Simulation summary

transition-state theory on ωB97M-V//r2SCAN+rVV10 gives the reaction [C4H9O3P]H* + Hf(NEtMe)4 → [C4H9O3P]Hf(NEtMe)3* + HNEtMe (Hf(NEtMe)4 = tetrakis(ethylmethylamido)hafnium) at a full inhibitor layer of butylphosphonic acid (bound by BuPO3H2 + OH* → PC4H10O3* + H2O; 3.4 per nm²) on amorphous SiO₂ with 4.1×10¹⁴ OH/cm² (1.45 nm² cell, gas at 10 Pa) (remark: not checked against measurements; a chelated product may be lower; from a constrained structure, not a true saddle; one patch of a glass that a learned potential made; the slab has a lower form; the top may be a constrained point on the way into the layer; with estimated vibrations) a log10 of the site-normalised net rate (s⁻¹) at 150 °C, parallel reactions not considered of -0.7, a log10 of the site-normalised net rate (s⁻¹) at 250 °C, parallel reactions not considered of -2.0 and a log10 of the site-normalised net rate (s⁻¹) at 350 °C, parallel reactions not considered of -2.9.